Simulation summary

Si in place of Hf in a stack of (010) monoclinic HfO₂ between (001) TiN electrodes, interface #1, 3.1 Å from the electrode's outermost atomic layer, in the monoclinic phase of HfO₂, CN = 7 (O), 9.4×10¹³/cm² | DFT-PBEsol (remark: one site in one model; includes another atom's leaving its site) | change in the electrode's Bader electron count caused by the defect 0.06 | net Bader charge of the Si atom 3.23 e